| crystal | space group | case | method | mean distance from N to 3 Si neighbours (for the defect's N, 64-site cell, one k-point) [Å] | mean distance from S to 3 Si neighbours (for the defect's S, 64-site cell, one k-point) [Å] |
|---|---|---|---|---|---|
| diamond cubic silicon | Fd3̄m | nitrogen–sulfur defect pair (N_Si–S_Si), charge state +1, C_3v symmetry | HSE06 at r2SCAN's lattice | 1.836 | 2.306 |